Calculated properties

amorphous phase of In-Ga-Zn-O with 5:1:6 cation stoichiometry, hydroxyl's O at interstitial H (charge +1)
functional: HSE06 ΔSCF on r²SCAN geometries
remark: a learned potential made the glass; without the cell's charged background, about 0.2 eV higher per unit of positive charge; some sites include a lasting rearrangement of the glass
average O 1s binding energy shift of 16 sites with respect to the O average in the defect-free film: 1.62 eV
ΔBE(O 1s) relative to the O mean in the defect-free film (min of 16 sites): 1.19 eV
O 1s BE shift vs. the defect-free film's O mean (highest of 16 sites): 2.14 eV
O 1s core-level shift (CLS) from the mean O 1s binding energy of the defect-free film, averaged over the 8 sites with 2 In and 1 Zn nearest neighbours: 1.61 eV
O 1s core-level shift (CLS) from the mean O 1s binding energy of the defect-free film, averaged over the 5 sites with 1 In and 2 Zn nearest neighbours: 1.44 eV

unsupported 8-cation-layer (110) slab cleaved from ferroelectric o-Hf0.5Zr0.5O2 (Pca21), polar axis c, Hf and Zr in alternate planes, in-plane lattice relaxed, with areas as cut, bare
functional: one-shot HSE06 on r²SCAN+rVV10 orbitals and geometries
remark: not checked against measurements; the k-mesh can miss a band edge
electron affinity from the bulk CBM, averaged over both surfaces: 1.15 eV

isolated system of one neutral boron atom and one neutral arsenic atom, lowest state found, referenced to the free atoms
functional: scalar-relativistic PBE0
remark: not checked against measurements
interatomic potential at 0.8 Å: 73.82 eV
interatomic potential at 0.9 Å: 46.82 eV
interatomic potential at 1 Å: 29.35 eV
interatomic potential at 1.1 Å: 17.57 eV
interatomic potential at 1.2 Å: 9.614 eV
interatomic potential at 1.3 Å: 4.386 eV

dissociative electron attachment to gas-phase Hf(SH)4 forming SH⁻ and Hf(SH)3
functional: ωB97M-V//ωB97X-D3(BJ)
remark: not checked against measurements
thermochemical threshold at 0 K: 1.86 eV